First-principles data

δ-tungsten mononitride [P$\bar{6}$m2]; SG4; electronic DOS in a window of about ±0.2 eV centered on the Fermi energy 0.509 states/eV per atom; average electron speed at the Fermi level 7.198 10⁵ m/s; total-energy difference E − E_Pnma 112.4 meV atom⁻¹
rhombohedral Sn$_5$Ge$_2$Pb$_3$ [R3m]; PBEsol (remark: doubtful); electronic DOS in a window of about ±0.2 eV centered on the Fermi energy 0.250 states/eV per atom
TiSi3NbC5 [P3m1], +0.5% uniaxial strain along [0001]; GAM; electronic DOS in a window of about ±0.2 eV centered on the Fermi energy 0.300 states/eV per atom; E$_{strained}$ − E$_{unstrained}$ 0.214 meV atom⁻¹; uniaxial stress σ (positive in tension) 1.688 GPa
tetragonal BaCu$_2$Sn$_2$ [P4/nmm]; WC (remark: doubtful); electronic DOS in a window of about ±0.2 eV centered on the Fermi energy 0.565 states/eV per atom
orthorhombic LaPdGa$_2$ [Cmcm]; r2SCAN; electronic DOS in a window of about ±0.2 eV centered on the Fermi energy 0.608 states/eV per atom
ScPt5Sb [P4/mmm], +2.4% uniaxial strain along [100]; LAK; electronic DOS in a window of about ±0.2 eV centered on the Fermi energy 0.150 states/eV per atom
orthorhombic PtGe$_3$Ni$_2$Si$_3$ [Amm2]; r2SCAN; electronic DOS in a window of about ±0.2 eV centered on the Fermi energy 0.379 states/eV per atom
MoCr4Mg [F-43m]; r2SCAN; electronic DOS in a window of about ±0.2 eV centered on the Fermi energy 0.418 states/eV per atom; polycrystalline shear modulus in the Voigt-Reuss-Hill approximation 94.85 GPa; VRH Young's modulus 247.7 GPa; elastic modulus C$_{11}$ 320.0 GPa; elastic modulus C$_{12}$ 159.2 GPa; elastic modulus C$_{44}$ 105.9 GPa
NiCrSb2 [P63/mmc]; HSE06 (remark: not the ground state); electronic DOS in a window of about ±0.2 eV centered on the Fermi energy 0.341 states/eV per atom; spin polarization P close to the Fermi level 40.87 %; polycrystalline shear modulus in the Voigt-Reuss-Hill approximation 22.87 GPa; VRH Young's modulus 62.19 GPa; elastic modulus C$_{11}$ 103.9 GPa; elastic modulus C$_{12}$ 60.92 GPa
cubic yttrium arsenide [Pm$\bar{3}$m], in the YSb lattice; MS2; electronic DOS in a window of about ±0.2 eV centered on the Fermi energy 0.448 states/eV per atom
orthorhombic CoNiInSb [Pmma]; PBEsol+SOC; electronic DOS in a window of about ±0.2 eV centered on the Fermi energy 0.749 states/eV per atom; largest single-site spin moment (m$_{max}$) 0.714 μ_B; largest orbital moment magnitude on any atom 0.056 μ_B
tetragonal Si$_5$C$_3$ [P$\bar{4}$m2], at 6 gigapascals; TPSS (remark: doubtful); electronic DOS in a window of about ±0.2 eV centered on the Fermi energy 0.243 states/eV per atom